Simulation summary

orthorhombic AlIn2N3 in No. 36 by r2SCAN+rVV10 => calculated Kane parameter E_p for the transition across the lowest direct bandgap 5.42 eV